Computed values

SrIrIn4 [Pmma, orthorhombic], r2SCAN-relaxed structure, b < c < a; HSE06; ρ₀λ product along a (constant mean free path approximation): 38.7 ×10⁻¹⁶ Ω m²; ρλ along the b axis at constant λ: 21.0 ×10⁻¹⁶ Ω m²; (ρ₀λ)_c, constant mean free path: 38.8 ×10⁻¹⁶ Ω m²; constant-mean-free-path ρλ (harmonic mean over the three principal axes): 30.2 ×10⁻¹⁶ Ω m²
YNiIn [P-62m, hexagonal], r²SCAN geometry; r2SCAN; ρ₀λ product along a (constant mean free path approximation): 18.6 ×10⁻¹⁶ Ω m²; (ρ₀λ)_c, constant mean free path: 9.15 ×10⁻¹⁶ Ω m²; constant-mean-free-path ρλ (harmonic mean over the three principal axes): 13.8 ×10⁻¹⁶ Ω m²
SnNbS2 [P63/mmc, hexagonal], r²SCAN geometry; PBEsol; ρ₀λ product along a (constant mean free path approximation): 19.2 ×10⁻¹⁶ Ω m²; (ρ₀λ)_c, constant mean free path: 70.4 ×10⁻¹⁶ Ω m²; constant-mean-free-path ρλ (harmonic mean over the three principal axes): 25.4 ×10⁻¹⁶ Ω m²
Pt3Ge [I4/mcm], r2SCAN structure; r²SCAN+SOC (remark: the lattice has imaginary phonons at 295 K in one or more functionals); ρ₀λ product along a (constant mean free path approximation): 87.3 ×10⁻¹⁶ Ω m²; (ρ₀λ)_c, constant mean free path: 71.7 ×10⁻¹⁶ Ω m²; constant-mean-free-path ρλ (harmonic mean over the three principal axes): 81.4 ×10⁻¹⁶ Ω m²
BaAg5 [P6/mmm], r2SCAN structure; r²SCAN+SOC; ρ₀λ product along a (constant mean free path approximation): 21.7 ×10⁻¹⁶ Ω m²; (ρ₀λ)_c, constant mean free path: 9.08 ×10⁻¹⁶ Ω m²; constant-mean-free-path ρλ (harmonic mean over the three principal axes): 14.8 ×10⁻¹⁶ Ω m²
YRu2P2 [I4/mmm], r2SCAN structure; r2SCAN; ρ₀λ product along a (constant mean free path approximation): 20.0 ×10⁻¹⁶ Ω m²; (ρ₀λ)_c, constant mean free path: 11.4 ×10⁻¹⁶ Ω m²; constant-mean-free-path ρλ (harmonic mean over the three principal axes): 16.0 ×10⁻¹⁶ Ω m²
CuAuSn [I4/mmm, tetragonal]; HSE06 (remark: not checked against measurements); ρ₀λ product along a (constant mean free path approximation): 9.19 ×10⁻¹⁶ Ω m²; (ρ₀λ)_c, constant mean free path: 15.9 ×10⁻¹⁶ Ω m²; product of bulk resistivity and electron mean free path, averaged over current directions, with constant mean free path: 10.7 ×10⁻¹⁶ Ω m²
CsCl-type PdBe; RPBE (remark: not checked against measurements; the lattice has imaginary phonons at 295 K in one or more functionals); ρ₀λ figure of merit in the constant-mean-free-path approximation: 8.04 ×10⁻¹⁶ Ω m²
La2Zn17 [R-3m, rhombohedral], r²SCAN geometry; HSE06; ρ₀λ product along a (constant mean free path approximation): 22.3 ×10⁻¹⁶ Ω m²; (ρ₀λ)_c, constant mean free path: 20.8 ×10⁻¹⁶ Ω m²; constant-mean-free-path ρλ (harmonic mean over the three principal axes): 21.8 ×10⁻¹⁶ Ω m²
Sc3RuC4 [Immm, orthorhombic], r²SCAN geometry, a < b < c setting; PBEsol (remark: the lattice has imaginary phonons at 295 K in one or more functionals); ρ₀λ product along a (constant mean free path approximation): 19.1 ×10⁻¹⁶ Ω m²; ρλ along the b axis at constant λ: 14.1 ×10⁻¹⁶ Ω m²; (ρ₀λ)_c, constant mean free path: 55.6 ×10⁻¹⁶ Ω m²; constant-mean-free-path ρλ (harmonic mean over the three principal axes): 21.3 ×10⁻¹⁶ Ω m²
Ag, r²SCAN geometry; r2SCAN; ρ₀λ figure of merit in the constant-mean-free-path approximation: 8.51 ×10⁻¹⁶ Ω m²
PtPb3Bi [P42/mnm, tetragonal], r²SCAN geometry; LAK (remark: without dispersion, so weakly bound layers or chains may lie too far apart); ρ₀λ product along a (constant mean free path approximation): 29.9 ×10⁻¹⁶ Ω m²; (ρ₀λ)_c, constant mean free path: 14.9 ×10⁻¹⁶ Ω m²; constant-mean-free-path ρλ (harmonic mean over the three principal axes): 22.4 ×10⁻¹⁶ Ω m²